[BLYP] MoNiSi [F-43m], (110) surface, 9.8 Å film: magnetic moment per atom = 0.24 μ_B/atom
[PBE+D3(BJ)] 1T-hafnium disulphide [P-3m1]: average volume per atom = 21.6 Å^3/atom